DFT results

crystal; method; shortest distance across the interface [Å]
P3121 GeO2(10-10) covered by Cm AlGa3N4(010) [wurtzite (11-20)]; r2SCAN+rVV10; 1.75